First-principles data

| Compound | System | Functional | Remark | Binding energy to the wall (positive if they attract) [eV] | Size of its energy difference between the two domains [eV] |
|---|---|---|---|---|---|
| Mg_Zn–Mg_Zn pair at the 180° (21$\bar{3}$0) domain wall in wurtzite ZnO | IDB* domain wall, kink-to-kink distance 2½ cells, step carried by the kinks already present, charge 0, two-site defect at (0.333, 0.667, 0) and (-0.667, -0.333, 0) of the nonpolar parent unit cell, planar defect density of 1 per 89 Å² of wall | r2SCAN+rVV10 | not checked against measurements | 0.032 | 0.000 |